Simulation summary

Calculations on the etch step *TiF2 + HF(g) → *TiF2-F + H (on 1 F) (HF splitting its H-F bond; once the site has reacted with 2 HF) on clean (001) surface of anatase TiO2 (1.28 nm² surface cell) with RPBE//r²SCAN+rVV10 (remark: not checked against measurements; other bonds change too; the product isn't quite the equation's; the surface is metastable, as it has a lower form) yield a product energy with respect to the separated reactants of -0.27 eV.